Calculated properties

* Pd37Se30 (Pm-3m): DFT (r2SCAN) magnetic moment per atom 0.00 μ_B/atom
* CsSc2ThAsTe3(0001) (P-3m1): DFT (r2SCAN) surface energy per unit area 0.36 J m-2
* CuSc15O24(40-41) (R-3): DFT (r2SCAN) ionisation energy 6.37 eV
* ordered Mg0.25Zn0.75Se (P-43m): hybrid DFT (HSE06) theoretical minimum direct energy gap 2.69 eV, theoretical fundamental gap including spin–orbit effects 2.55 eV